Calculated properties

orthorhombic CoFeVO<sub>5</sub> [Pnma, no. 62] by r2SCAN => volume 12.5 Å³ per atom